Computed values

r2SCAN predicts that a neutral Co-on-Ti antisite defect (site 2 of 2) in AlGaNi$_2$Co$_2$Ti$_2$ in #115 (supercell of 32 atoms) has a mean outward relaxation of the nearest neighbours around the defect of -0.013 Å and a max. displacement of host atoms of 0.039 Å.

r2SCAN predicts that a neutral Ti vacancy in CrV$_4$Ti in #12 (supercell of 24 atoms) has a mean outward relaxation of the nearest neighbours around the defect of -0.088 Å and a max. displacement of host atoms of 0.242 Å.